corundum (aluminium oxide), H–Mg defect pair (H_i–Mg_Al), N↑ − N↓ equivalent to 2 μB at q = +2 and 1 μB at q = +1 by r²SCAN (remark: it has rearranged away from the named sites; one charge is never the lowest (negative U); one charge would lose its carrier to a band; this method missed its lab check) => (2+/+) CTL above the VBM -0.13 eV, (2+/+) CTL below the CBM 7.28 eV
an extra Ag atom in organosilicate glass (SiCOH) with CH2 as a quarter of its bridges, mean over cells' lowest sites by r²SCAN (remark: not checked against measurements; the glass is a bond-switching model) => (+/0) CTL above the VBM 3.15 eV, (0/-) CTL above the VBM 3.37 eV